Relaxed structures from a DFT study of C on N's site next to interstitial H in BN (P63/mmc); at the measured lattice

They can include metastable forms, forms that only their symmetry keeps from distorting, and reference structures, such as a clean host or a free molecule. Many lattices were held, and may come from another functional. Learned potentials proposed many of the starting structures, and made any amorphous part.

A supercell with the defect (84 B, 1 C, 1 H and 83 N atoms, charge -1, net moment 1 μB), relaxed in HSE06:
169
Lattice="-8.764 6.5056 -6.661 -8.764 6.5056 6.661 8.764 6.5056 -6.661" pbc="T T T"
N 0 11.567 -11.655
B -1.252 12.29 -11.668
N -1.252 13.736 -11.655
B -6.258 9.39 -8.32
B -3.755 9.39 -8.332
B -1.255 9.391 -8.334
B 1.245 9.391 -8.331
B 3.748 9.39 -8.32
N -5.005 10.113 -8.329
N -2.505 10.113 -8.337
N -0.005 10.113 -8.337
N 2.495 10.113 -8.329
B -5.005 11.557 -8.33
B -2.504 11.558 -8.33
B -0.006 11.559 -8.33
N -6.256 12.279 -8.326
N -3.755 12.28 -8.336
N -1.255 12.281 -8.34
B -6.256 13.723 -8.322
B -3.755 13.725 -8.332
B -1.255 13.724 -8.33
N -5.005 14.447 -8.327
N -2.505 14.448 -8.335
B -5.006 15.893 -8.321
N -6.252 16.612 -8.308
N -2.521 11.561 -5.059
N 0.017 11.56 -5.059
N -1.252 13.759 -5.053
N -6.261 5.063 -4.995
N -3.757 5.068 -5.001
N -1.252 5.07 -5.006
N 1.253 5.067 -5.002
N 3.757 5.062 -4.996
N 6.26 5.061 -4.994
B -7.513 5.784 -4.998
B -5.009 5.787 -4.998
B -2.504 5.792 -5.002
B 0 5.792 -5.002
B 2.505 5.787 -4.999
B 5.01 5.784 -4.998
N -7.514 7.23 -4.997
N -5.011 7.232 -5.001
N -2.505 7.236 -5.005
N 0.001 7.236 -5.005
N 2.507 7.232 -5.002
N 5.01 7.23 -4.997
B -8.766 7.952 -4.998
B -6.263 7.953 -5.003
B -3.759 7.957 -5.012
B -1.252 7.965 -5.007
B 1.255 7.957 -5.013
B 3.759 7.953 -5.003
B 6.261 7.952 -4.999
N -8.766 9.399 -4.995
N -6.265 9.398 -5.007
N -3.763 9.398 -5.036
N -1.252 9.403 -5.022
N 1.259 9.398 -5.036
N 3.761 9.398 -5.008
B -10.016 10.121 -4.995
B -7.514 10.122 -5.001
B -5.011 10.123 -5.026
B -2.51 10.132 -5.044
B 0.006 10.132 -5.044
B 2.507 10.122 -5.026
N -10.016 11.568 -4.993
N -7.515 11.568 -5
N -5.016 11.567 -5.035
B -8.764 12.291 -4.995
B -6.26 12.29 -5.011
B -3.753 12.284 -5.043
N -8.764 13.737 -4.994
N -6.26 13.737 -5.002
N -3.755 13.738 -5.02
B -10.016 14.46 -4.995
B -7.51 14.459 -4.996
B -5.001 14.457 -5.005
B -2.494 14.464 -5.04
N -10.016 15.905 -4.995
N -7.512 15.905 -4.994
N -5.007 15.907 -5.001
B -8.764 16.628 -4.997
B -6.258 16.628 -4.997
B -1.252 12.293 -4.834
H -1.253 12.284 -3.284
C -1.255 12.28 -1.991
N -3.768 3.615 -1.65
N 1.259 3.615 -1.65
B -6.269 5.051 -1.669
B -3.764 5.056 -1.658
B -1.255 5.053 -1.653
B 1.255 5.055 -1.658
N -7.518 5.775 -1.675
N -5.018 5.774 -1.666
N -2.51 5.774 -1.656
N 0 5.774 -1.655
B -7.519 7.219 -1.671
B -5.018 7.217 -1.661
B -2.508 7.219 -1.655
B -0.002 7.219 -1.655
N -8.769 7.943 -1.674
N -6.269 7.941 -1.666
N -3.767 7.932 -1.651
N -1.255 7.937 -1.654
N 1.257 7.932 -1.651
B -11.269 9.387 -1.669
B -8.769 9.387 -1.67
B -6.268 9.387 -1.66
B -1.255 9.388 -1.661
N -12.517 10.111 -1.665
N -10.019 10.111 -1.672
N -7.52 10.111 -1.666
B -2.541 11.538 -1.724
B 0.031 11.538 -1.722
B -12.516 11.557 -1.662
B -10.019 11.557 -1.67
B -7.522 11.557 -1.662
N -13.76 12.281 -1.652
N -11.267 12.281 -1.668
N -8.771 12.281 -1.669
N -6.277 12.281 -1.653
B -13.77 13.728 -1.66
B -11.269 13.727 -1.669
B -8.769 13.727 -1.669
B -6.268 13.728 -1.66
B -3.761 13.726 -1.661
B -1.255 13.765 -1.722
N -15.019 14.452 -1.657
N -12.518 14.45 -1.668
N -10.019 14.45 -1.673
N -7.52 14.451 -1.668
N -5.019 14.452 -1.657
B -2.515 2.895 -1.642
B 0.005 2.894 -1.642
N -1.255 3.614 -1.644
B -3.767 9.377 -1.645
B 1.258 9.377 -1.644
N -5.021 10.107 -1.648
N -2.524 10.088 -1.649
N 0.014 10.088 -1.648
B -15.012 11.557 -1.644
B -5.026 11.557 -1.645
N -3.788 12.277 -1.649
N -2.519 14.473 -1.647
N -6.252 5.061 1.625
B -7.515 5.778 1.617
B -5.008 5.785 1.649
N -7.513 7.233 1.64
B -8.773 7.958 1.621
N -11.269 9.41 1.629
N -8.763 9.41 1.629
B -10.016 10.129 1.639
N -2.503 2.893 1.665
B -3.754 3.616 1.659
N -3.753 5.062 1.66
B -2.504 5.785 1.666
N -5.008 7.231 1.659
N -2.504 7.231 1.667
B -6.267 7.952 1.655
B -3.758 7.954 1.664
N -6.26 9.401 1.659
N -3.756 9.4 1.667
B -12.518 10.126 1.651
B -7.513 10.126 1.651
B -5.009 10.122 1.664
B -2.504 10.123 1.664
N -7.486 5.772 5.013
B -7.512 7.22 5
N -8.754 7.968 5.015
